First-principles data

When a single Cr adatom on Al(111) is calculated with r2SCAN+rVV10, the d(ad–Al), shortest, most stable site is 2.64 Å, the Δz from the clean surface's topmost atom, at the most stable binding site is 2.03 Å, the abs(μ_spin) on the adatom (Hirshfeld, lowest site) is 4.60 μB and the ΔE(hcp − fcc) is -0.019 eV.